Calculated properties

1. corundum-type In2O3 (10-11) (R-3c), 9.2 Å thick film: HSEsol calculated E_g (direct) 2.149 eV; vs experimental value: bulk In2O3 (bixbyite, Ia-3): band gap = 2.9 eV
2. Cd3Mg2O6Zn (Cm): PBEsol m_e* 0.15 m_e
3. Ge3N8SiSn2 (Pm): PBEsol+D3 m_e* 0.23 m_e
4. O4ScTa (Cmc21): PBE calculated electronic band gap 3.60 eV
5. Cu3InO2 (0001) (R-3m), 13.0 Å thick film: PBEsol valence band maximum below the vacuum level 4.30 eV
6. GeRu2Zn (P4/mmm): PBEsol electronic density of states near the Fermi level (within about 0.4 eV) 0.884 states/eV per atom
7. rutile-type O2Zr (P42/mnm), nitrogen-for-oxygen substitution (NO), substituted fraction x = 1/16: PBE0 calculated gap between the highest occupied and lowest unoccupied levels 3.361 eV, total spin moment m_s of the cell 1 μ_B, largest atomic spin magnetic moment 0.665 μ_B
8. MgZn2O3 (P3m1), Cu substituting for Zn (site 3 of 4), 25% Cu: r2SCANh (remark: doubtful) total spin moment m_s of the cell 0.360 μ_B, largest atomic spin magnetic moment 0.225 μ_B
9. CoCu2Ti (110) (P4mm), 6.4 Å thick film: PBE calculated electronic band gap 0.00 eV
10. C6Si5Sn (P3m1), gallium-for-tin substitution (GaSn), substituted fraction x = 1/4: PBEsol (remark: doubtful) substitution energy -1.34 eV
11. Al4As3P (P-43m): PET-MAD-S 1.6+D3(BJ) (machine-learned potential) atomic volume 22.0 A^3/atom
12. zincblende GeSi (110) (F-43m), H-terminated 7.9 Å slab: LDA electron affinity χ 3.16 eV